compound, case, functional, remark, result
GaN, "beryllium-for-gallium substitution complexed with a phosphorus-for-nitrogen substitution, charge -1, atom: Be with 3 N at 1.78 to 1.79 Å and 1 P at 2.08 Å, part of the defect", r²SCAN ΔSCF, "such values missed their lab check, which had only other elements; functionals differ on Be's initial-state shifts", initial-state Be 1s binding-energy shift with respect to the Be_Ga defect with charge -1 -0.31 eV; final-state relaxation contribution to the Be 1s BE shift (reference: Be on the Ga sublattice at charge -1) -0.25 eV
GaAs, "arsenic antisite on the gallium site complexed with a beryllium-for-gallium substitution, charge +1, atom: Be with 4 As at 2.27 to 2.34 Å, part of the defect", r²SCAN ΔSCF, "such values missed their lab check, which had only other elements; one k-point can split like atoms by about 0.3 eV; functionals differ on Be's initial-state shifts", initial-state Be 1s binding-energy shift with respect to the Be_Ga defect with charge -1 0.52 eV